Computed values

Bi2In3S7 (Cmc21, #36); r2SCAN+rVV10; average Bader volume of Bi 22.9 Å^3; average Bader volume of In 18.3 Å^3; average Bader volume of S 27.6 Å^3
Ca3AgAu2 (P4/mmm, #123); r²SCAN; average Bader volume of Ca 14.2 Å^3; average Bader volume of Ag 33.4 Å^3; average Bader volume of Au 33.9 Å^3
C28H16Cu2F8N2O10 (P-1, #2); r2SCAN+rVV10; average Bader volume of N 12.5 Å^3; average Bader volume of H 5.0 Å^3; average Bader volume of Cu 11.1 Å^3; average Bader volume of C 8.5 Å^3; average Bader volume of O 15.5 Å^3; average Bader volume of F 14.7 Å^3
Ca2MgNi9 (R-3m, #166); r²SCAN; average Bader volume of Ca 12.2 Å^3; average Bader volume of Mg 6.2 Å^3; average Bader volume of Ni 14.9 Å^3